First-principles data

According to DFT (r2SCAN), Sn3HfS5Se3 (R3m, rhombohedral) has a calculated bandgap energy of 0.6 eV.